DFT results

Calculations on Zn$_{2}$Ba$_{2}$Sb$_{2}$O (P6$_{3}$/mmc, #194) (in the Sr$_{2}$Zn$_{2}$Sb$_{2}$O lattice) with HSE12s yield a theoretical minimum direct energy gap of 1.571 eV.

Calculations on Cr$_{4}$TaTi (F$\bar{4}$3m, #216) (ε$_{biax}$ = -1% in the (110) plane) with HSE03+SOC yield an average volume per atom of 13 Å³ per atom.

Calculations on Pb$_{6}$SSe$_{5}$ (C2/m, #12) (ε$_{biax}$ = +1% in the (100) plane) with HSE06 yield a frequency of the lowest Γ-point optical mode (negative values denote imaginary frequencies) of -27.24 cm⁻¹.

With LDA, we obtain for ZnAuPd$_{2}$ (Cmmm, #65) a theoretical electronic band gap of 0.0 eV.